Computed values

[HISS] Co-Ni-Cu-Al compound CoNi2Cu3Al6 (Cmmm, no. 65), neutral point defect Ni_Cu (next to 8 Al, 3 Cu and 3 Ni), supercell size: 24 atoms: DOS within ~0.4 eV of EF = 0.203 states/eV per atom, spin polarization ratio near the Fermi energy = -16.94 %, total magnetic moment per cell = 3.227 μB, highest spin magnetic moment among all atomic sites = 1.577 μB
[TM] Sr-Mg-Zn compound SrMg6Zn4 (P-6m2, no. 187), neutral point defect Mg_i, supercell size: 33 atoms: DOS within ~0.4 eV of EF = 0.368 states/eV per atom
[r²SCAN] Y2Cu2O5 (C2/m), (100) surface, 5.7 Å film: vacuum work function = 4.93 eV
[MS1] Bi2SSeCl2 (P3m1): calculated largest energy gap near the Fermi level = 1.641 eV, calculated highest occupied to lowest unoccupied eigenvalue gap = 1.641 eV
[HSE] InAlAsSb (P3m1, no. 156), point defect Sn_In (next to 1 As and 3 Sb), 1 out of 8 (remark: doubtful): energy of substitution = 1.05 eV
[BLYP] Ni2SeTe2 (P-1, no. 2), (010) facet, 10.6 Å thick film (remark: doubtful: it includes the strain energy of another functional's geometry): E_surf = 0.29 J/m2
[GGA-PBEsol] potassium vanadium sulfide (KV5S8) (C2/m, no. 12), neutral point defect v_S (site 1 of 4), supercell size: 28 atoms: DOS within ~0.4 eV of EF = 0.648 states/eV per atom, spin polarization ratio near the Fermi energy = -2.11 %, total magnetic moment per cell = 0.969 μB, highest spin magnetic moment among all atomic sites = 0.593 μB
[rVV10] tantalum palladium selenide (Ta2PdSe6) (C2/m, no. 12), point defect S_Se (site 2 of 3), 1 out of 18: energy of substitution = -0.50 eV
[HISS] lanthanum yttrium bismuth antimonide (La4Y4BiSb3) (I4mm, no. 107): V/N = 31.5 A^3/atom
[TPSS] nickel silicide (NiSi2) (I4/mmm, no. 139), (001) biaxial strain, ε∥ = -0.75%: DOS within ~0.4 eV of EF = 0.291 states/eV per atom
[vdW-DF-C09] lanthanum aluminum germanide (LaAlGe2), (001) thin film, roughly 7 angstroms thick, using the ordered phase's crystallographic axes, outermost aluminum atoms replaced by tin: vacuum work function = 3.86 eV
[PBEsol+D3(BJ)-ATM] NpSb (Fm-3m), (001) surface, 15.3 Å film: DOS within ~0.2 eV of EF = 4.304 states/eV per atom, spin polarization ratio near the Fermi energy = 96.33 %, highest spin magnetic moment among all atomic sites = 3.644 μB
[GGA-PBEsol] orthorhombic KCNS, (010) facet, 9.9 Å thick film: conduction band minimum below the vacuum level = 1.81 eV
[GGA-PBEsol] In3GaSe3S, point defect Pb_Ga in a sheet, 1 out of 4: calculated largest energy gap near the Fermi level = 0.954 eV, calculated highest occupied to lowest unoccupied eigenvalue gap = 0.000 eV
[GGA-PBEsol] NdZnAsO (P4/nmm, no. 129), (100) facet, 4.0 Å thick film: vacuum work function = 4.30 eV
[HSE] TaRh2 (Cmmm), (010) surface, 6.0 Å film (remark: doubtful): vacuum work function = 4.76 eV
[GGA-PBEsol] sodium titanium nickel sulfide (Na2TiNi2S4) (C2/m, no. 12), (010) facet, 5.2 Å thick film: calculated band gap Eg = 0.00 eV
[r²SCAN] strontium calcium sulfide (Sr3CaS4) (P4/mmm, no. 123), (110) facet, 8.8 Å thick film: ionization potential = 4.77 eV
[r²SCAN] hafnium sulfide (Hf2S) (P6_3/mmc, no. 194), vanadium substituting for Hf, 1 out of 16: lattice parameter a = 3.365 Å, lattice parameter c = 11.72 Å, average distance from the dopant site to its 3 nearest neighbors = 2.511 Å, ΔV_atom/V_atom = -1.148 %
[r²SCAN] Ta-Pt compound TaPt (P4/mmm, no. 123), (101) facet, 13.8 Å thick film: average distance from each atom to its closest neighbor = 2.772 Å, slab thickness between the outermost nuclei = 11.52 Å, minimum interatomic distance = 2.744 Å
[r²SCAN] Ru-Co compound Ru2Co3 (P3m1, no. 156), point defect Ni_Ru (site 4 of 4), with 8.33% nickel: DOS within ~0.4 eV of EF = 0.953 states/eV per atom, spin polarization ratio near the Fermi energy = -29.78 %, total magnetic moment per cell = 30.51 μB, highest spin magnetic moment among all atomic sites = 1.926 μB
[PET-MAD-S 1.6 (machine-learned potential)] Al5NP4 (Imm2, no. 44): enthalpy of formation = -0.77 eV per atom
[PET-OMAD-S (machine-learned potential)] Sc-Rh-Sn compound Sc5Rh4Sn (P4/mmm, no. 123): bulk modulus B = 113 GPa
[PBEsol+U] calcium lanthanum sulfide (CaLa5S8) (I-4, no. 82): DOS within ~0.4 eV of EF = 0.512 states/eV per atom